{"compound": "bcc Au", "method": "PW91+SOC", "computed bandgap energy [eV]": 0.00, "lab value": "Au (Fm-3m): band gap 0 eV (a metal, no gap)"}